Simulation summary

When a neutral silver-on-gold antisite defect (next to 2 Ag, 7 Au and 2 Ge) in Au$_6$Ag$_2$Ge (No. 65) (pure-element reservoirs, 27-atom supercell) is calculated with r²SCAN (remark: doubtful: the cells may differ in a second way, such as a distortion that only some of them made, so their differences needn't come from the stated change), the defect formation energy is -0.18 eV.
When a neutral phosphorus vacancy defect (site 1 of 2) in Ga$_3$PAsSb (No. 1) (pure-element reservoirs, 24-atom supercell) is calculated with HSE06, the defect formation energy is 3.56 eV.
We ran PET-OMAD-S (machine-learned potential) on a neutral hafnium vacancy defect in HfRuRhIn (No. 216) (pure-element reservoirs, 32-atom supercell) and found that its defect formation energy is 4.30 eV.
We ran MS1 on a neutral aluminum vacancy defect in SrYAl$_4$ (No. 216) (pure-element reservoirs, 24-atom supercell) (remark: doubtful: it includes the strain energy of another functional's geometry) and found that its defect formation energy is 1.63 eV.
We ran PBEsol on a neutral lanthanum-on-sodium antisite defect (site 2 of 2) in Na$_2$LaTlI$_6$ (No. 146) (pure-element reservoirs, 30-atom supercell) and found that its defect formation energy is 0.95 eV.
When a neutral carbon vacancy defect (site 2 of 3) in Hf$_5$TiC$_6$ (No. 164) (pure-element reservoirs, 36-atom supercell) is calculated with PET-OMat-S (machine-learned potential), the defect formation energy is 0.48 eV.
We ran LDA on a neutral gallium-on-nickel antisite defect (next to 6 Al and 2 Ga) in Ni$_6$GaAl$_5$ (No. 65) (pure-element reservoirs, 36-atom supercell) (remark: doubtful: it includes the strain energy of another functional's geometry) and found that its defect formation energy is 1.55 eV.
When a neutral platinum interstitial in Zr$_4$PtSi (No. 124) (pure-element reservoirs, 24-atom supercell) is calculated with LDA (remark: doubtful: it includes the strain energy of another functional's geometry), the defect formation energy is 0.84 eV.
We ran r²SCAN on a neutral silicon vacancy defect (site 1 of 3) in Ca$_2$Rh$_3$AlSi$_4$ (No. 115) (pure-element reservoirs, 30-atom supercell) and found that its defect formation energy is 1.55 eV.
When a neutral Zr interstitial in Ba3ZrTi2O9 (Amm2) (30-atom cell, from the pure elements) is calculated with MS-B86bl (remark: doubtful: it includes the strain energy of another functional's geometry), the defect formation energy is 6.44 eV.
We ran r2SCAN+D3(BJ)-ATM on a neutral copper vacancy defect in MgCu$_2$Zn$_4$ (No. 139) (pure-element reservoirs, 28-atom supercell) and found that its defect formation energy is 1.18 eV.
When a neutral molybdenum vacancy defect in TaWMo$_2$ (No. 123) (pure-element reservoirs, 32-atom supercell) is calculated with r2SCAN+SOC, the defect formation energy is 3.94 eV.